DFT results

Q: What does optB88-vdW//rev-vdW-DF2 give for CH3N_ad → CH3_ad + N_ad on RhSi(011) (MnP-type, Si-terminated, axes b < a < c) (remark: not checked against measurements)?
A: The reaction energy (each species adsorbed separately) is -0.07 eV.

Q: What does RPBE//rev-vdW-DF2 give for the dissociation of adsorbed NH2N into adsorbed NH2 and adsorbed N on the N-terminated (10-11) surface of ε-TaN (remark: not checked against measurements)?
A: The reaction energy (each species adsorbed separately) is -2.16 eV.

Task: estimate the RPBE//rev-vdW-DF2 result for splitting of chemisorbed TiBr3 into adsorbed TiBr2 and a bromine adatom on Al-terminated Al3Ti(110) (remark: this method puts whole depositions too far uphill; the program warned about an electronic state).
Answer: reaction energy (each species adsorbed separately) 0.09 eV

Task: estimate the optB88-vdW//rev-vdW-DF2 result for AlF2I* → AlFI* + F* on Al/Ir-terminated IrAl(110) (remark: this method puts whole depositions too far uphill; a pose with a barely broken bond is lower).
Answer: reaction energy (each species adsorbed separately) 0.93 eV